rock-salt PbTe [Fm-3m], (001) surface, 9.7 Å film | PBEsol | mean distance to the nearest neighbour 3.124 Å | distance between the film's outermost nuclei 6.348 Å | shortest distance between two atoms 3.073 Å
Fe1 Ni2 [Pmmm, #47], (1 1 0) slab, film thickness 4.0 Å | PBEsol | density of states within about 0.2 eV of the Fermi level 1.113 states/eV per atom | spin polarisation near the Fermi level -64.56 % | largest spin moment on one atom 2.804 μB
Al1 As7 In6 [I-4m2, #119], neutral As self-interstitial, 28-site supercell, all Δμ = 0 relative to the elemental phases | r2SCAN (remark: doubtful: it includes the strain energy of another functional's geometry) | formation energy 2.97 eV
Al6 As2 P1 Sb3 [P31m, #157], neutral P-on-Al antisite (next to 1 As and 3 Sb), 36-site supercell | LAK | largest spin moment on one atom 0.000 μB